First-principles data

With GGA-PBEsol, we obtain for ZnO2 [Pa-3] (-3% biaxial strain in the (001) plane) a strain energy per atom of 15.65 meV/atom and a mean in-plane stress σ_∥ (positive = tensile) of -9.210 GPa.

With GGA-PBEsol, we obtain for Ac1 Cu1 O1 Te1 [P4/nmm] ((001)-plane biaxial strain: +1%) a strain energy per atom of 1.518 meV/atom and a mean in-plane stress σ_∥ (positive = tensile) of 1.157 GPa.

Calculations on Ni3 Pd1 Si4 [Amm2] ((100)-plane biaxial strain: +2%) with SevenNet-0 (machine-learned potential) yield a strain energy per atom of 3.473 meV/atom and a mean in-plane stress σ_∥ (positive = tensile) of 2.095 GPa.

With r²SCAN, we obtain for Sn3GeO8 [P-4m2] (+2% biaxial strain in the (110) plane, other dimensions held) a strain energy per atom of 11.31 meV/atom and a mean in-plane stress σ_∥ (positive = tensile) of 6.788 GPa.

With PET-OMAD-S+D3(BJ) (machine-learned potential), we obtain for Se1 Te2 [R3m] ((0001)-plane biaxial strain: +1.2%) a strain energy per atom of 0.981 meV/atom and a mean in-plane stress σ_∥ (positive = tensile) of 0.474 GPa.

With PET-OMat-S+D3(BJ) (machine-learned potential), we obtain for Ag1 B1 S2 [I-42d] ((001)-plane biaxial strain: -1%) a strain energy per atom of 1.147 meV/atom and a mean in-plane stress σ_∥ (positive = tensile) of -1.183 GPa.

With optB88-vdW, we obtain for GaAlNP [P3m1] (-0.75% uniaxial strain along [11-20]) a strain energy per atom of 0.365 meV/atom and a uniaxial stress (+ tensile, − compressive) of -1.121 GPa.

Calculations on Zn2GeSiN4 [I-4] (-1% biaxial strain in the (001) plane) with r²SCAN yield a strain energy per atom of 1.842 meV/atom and a mean in-plane stress σ_∥ (positive = tensile) of -2.687 GPa.